We ran RPBE on Li₃Ni₂Zn₈ [#217] (remark: −1.09 eV on another face) and found that its ΔE_ads(OH) at the RPBE level is -0.71 eV.

We ran RPBE on the (001) surface of VMo7PdAu3 [C2/m] (slab: large) and found that its ΔE_ads(OH) at the RPBE level is 1.06 eV, its ΔE_ads(COOH) at the RPBE level is 0.16 eV and its E_ads(OH) − E_ads(COOH) (RPBE) is 0.90 eV.

When the (110) surface of CuSbSe [Pmn21] is calculated with RPBE, the ΔE_ads(OH) at the RPBE level is 0.44 eV, the ΔE_ads(OOH) at the RPBE level is 3.82 eV and the E_ads(OH) − E_ads(OOH) (RPBE) is -3.38 eV.

We ran RPBE on MgPd₄(121) [#87] (slab: large) and found that its ΔE_ads(OH) at the RPBE level is 0.15 eV, its ΔE_ads(CO) at the RPBE level is -1.64 eV and its E_ads(OH) − E_ads(CO) (RPBE) is 1.79 eV.